Simulation summary

Q: What does HSE06 give for Al on Hf's site next to interstitial Cu in monoclinic HfO2 [P21/c] (charge +1, spin 1/2, about C1 symmetry, nucleus: Cu with 5 O at 1.90 to 2.30 Å, 1 Al at 2.49 Å and 1 Hf at 2.69 Å, part of the defect and with the most spin)?
A: The ∫(ρ↑ − ρ↓) dV over the atom's Voronoi cell is 0.668 electrons, the spin-up minus spin-down s occupation in the atom's PAW sphere is 0.002 electrons, the PAW-sphere p spin population of the atom is -0.005 electrons and the integrated d spin density inside the atomic PAW sphere is 0.686 electrons.